crystal, system, functional, remark, result
"freestanding (111)-oriented ZrO2 thin film 6 cation layers thick, cut from the ferroelectric orthorhombic Pca2_1 phase", "polar axis c, with 1 × (OH⁻ added on the positive face and H⁺ added on the negative face), doped with 1 La for Zr and 1 interstitial H per 46 Å² cell, dopants in the outermost cation layer at the polarization's positive face", one-shot HSE06 on r2SCAN+rVV10 orbitals and geometries, not checked against measurements; sensitive to the arrangement of H; the k-mesh can miss a band edge, ionization potential E_vac − E_VBM at the positively polarized surface 6.87 eV; ionisation energy I of the surface with negative bound charge 7.05 eV; EA (positive polar face) 1.37 eV; electron affinity χ of the negatively poled surface 1.55 eV; calculated energy gap (counting any surface states) 5.50 eV
"freestanding (110)-oriented Hf0.5Zr0.5O2 thin film 8 cation layers thick, cut from the ferroelectric orthorhombic Pca2_1 phase", "polar axis c, Hf and Zr in alternate planes, with 1 × (O added as a peroxide) on each face per 37 Å² cell", HSE06 on r2SCAN+rVV10 geometries, not checked against measurements; the k-mesh can miss a band edge, two-surface average ionization energy (IE) 7.11 eV; χ (mean of both faces) 2.71 eV; calculated energy gap (counting any surface states) 4.40 eV
isolated slab with 5 metal-atom layers built from bulk antipolar Pbca HfO2 in the (211) orientation, "indexed on a 10.0 × 5.2 × 5.0 Å cell, with 3 HF taken up on each face per 89 Å² cell", one-shot HSE06 on r2SCAN+rVV10 orbitals and geometries, this method missed its lab check; sensitive to the arrangement of H; the k-mesh can miss a band edge, IE from the bulk valence band edge (two-face mean) 8.80 eV
a free-standing (110) film of 6 cation layers cut from non-polar orthorhombic (Pbcn) ZrO2, "indexed on a 5.0 × 5.6 × 5.2 Å cell, bare, held to its symmetry", r2SCAN+rVV10, not checked against measurements; the Pbcn crystal isn't quite a minimum; keeps its phase only while its symmetry is held; the k-mesh can miss a band edge, two-surface average ionization energy (IE) 6.47 eV; χ (mean of both faces) 2.13 eV; calculated energy gap (counting any surface states) 4.35 eV
unsupported ultrathin film of rutile-phase SnO2 (P42/mnm) consisting of 4 cation planes parallel to (110), "2×1 cell, with 2 NH3 taken up on each face per 43 Å² cell", one-shot HSE06 on r2SCAN+rVV10 orbitals and geometries, this method missed its lab check; sensitive to the arrangement of H; the k-mesh can miss a band edge, IE from the bulk valence band edge (two-face mean) 6.46 eV
a free-standing (11-20) film of 8 cation layers cut from hexagonal (P-3m1) La2O3, "indexed on a 3.9 × 3.9 × 6.1 Å cell, with 2 H2O taken up on each face per 41 Å² cell", r2SCAN+rVV10, not checked against measurements; sensitive to the arrangement of H; the k-mesh can miss a band edge, two-surface average ionization energy (IE) 4.88 eV; χ (mean of both faces) 0.89 eV; calculated energy gap (counting any surface states) 3.99 eV